Computed values

At the ωB97X-D3(BJ) level, gaseous SbCl3(NH3)⁺ (doublet, cation of: amminetrichloroantimony) shows a center-to-ligand Sb-Cl separation of 2.321 Å, a Sb–N interatomic distance of 2.196 Å, a Cl-Sb-Cl bond angle of 119 ° and a ∠Cl–Sb–N of 85 °.